crystal & space group & system & method & work function [eV] \\
\hline
W$_3$Ge$_2$Si$_4$ & C2/m & (001) face, thickness t = 13.5 Å & rSCAN & 4.14 \\